Q: What does CCSD(T)//ωB97X-D3(BJ) give for the formation of the AlBr⁺/O⁻ ion pair in electron collisions with free AlOBr molecules (remark: not checked against measurements)?
A: The thermodynamic threshold (T = 0 K) is 12.05 eV.

Task: estimate the HSE06 on r2SCAN geometries result for a Zn atom (bonded to 4 O; to 3 O without the defect; 3.42 Å from the defect) at an O vacancy (charge +2; the missing O was bonded to 1 Ga and 3 Zn; nearest metals Ga at 2.1 Å, Zn at 2.4 Å, Zn at 2.4 Å, Zn at 2.6 Å and Zn at 2.9 Å) in amorphous indium gallium zinc oxide with an atomic ratio of In:Ga:Zn = 1:3:6 (remark: such values missed their lab check; a learned potential made the glass; includes a lasting rearrangement of the glass).
Answer: ⁶⁷Zn quadrupole coupling constant (C_Q) 34.6 MHz

Task: estimate the LAK on r2SCAN geometries result for an O atom (bonded to 2 Ga and 1 Zn; 3.83 Å from the defect) at interstitial H (charge +1; as a hydroxyl; nearest metals Ga at 2.3 Å, Zn at 2.3 Å, Ga at 2.4 Å, Ga at 2.6 Å and Zn at 2.8 Å) in non-crystalline Ga-Zn oxide of metal composition Ga:Zn = 1:1 (remark: such values missed their lab check; a learned potential made the glass).
Answer: ¹⁷O C_Q 4.19 MHz

Task: estimate the PBE0-D3(BJ)//ωB97X-D3(BJ) result for the gas-phase dissociation V(OMe)3 → V(OMe)2 + OCH3 (remark: not checked against measurements).
Answer: ΔE_diss(0 K) 3.23 eV

Task: estimate the r2SCAN on r2SCAN+rVV10 geometries result for a surface Ru atom (bonded to 9 Ru, and to O of the adsorbate; level with the adsorbate-free surface's top heavy atom) beside intact adsorbed tBuCOOH on clean (0001) surface of ruthenium (coverage 0.99 per nm²).
Answer: atoms-in-molecules (AIM) charge on Ru in the ground state 0.14 e and final-state partial charge on Ru from Bader analysis, including the charge of the core hole -0.14 e

Q: What does PBEsol give for the coincidence interface of IrAl(110) with Ta-terminated WC-type TaN(0001) (matched at 9:16 surface cells, rotated by 5.9°, TaN strained by -0.4% and -4.2%) (remark: the same calculation in r2SCAN missed its lab check; an idealized interface; the partner is strained, as a thick film wouldn't be)?
A: The work of adhesion is 4.89 J/m^2.

Q: What does RPBE-D3//r2SCAN+rVV10 give for SiMe3(NMe2) adsorbed on fluorinated monoclinic HfO2(-111), with 18.3 F per nm² (coverage 0.76 per nm², intact) (remark: not checked against measurements; the surface is metastable, as it has a lower form; a bond of the surface opens)?
A: The ΔE_ads (negative means binding) is -1.54 eV.

Q: What does PBEsol give for the step along [011] on the Al-ended (100) surface of NiAl in Pm-3m (unreconstructed, one layer high, from the vicinal (6 -1 1) surface with terraces 12.2 Å wide, lowest-energy edge termination in PBEsol at midway chemical potentials, whose least coordinated atom is Al with 7 neighbours, with 1 fewer Al atom per period than the crystal and its terraces would have, for the Al atom with 12 neighbours within 2.98 Å)?
A: The atomic shift from the bulk-truncated position perpendicular to the vicinal plane (positive toward the vacuum) is 0.11 angstrom and the mean bond-length relaxation (d − d_bulk)/d_bulk is 0.1 %.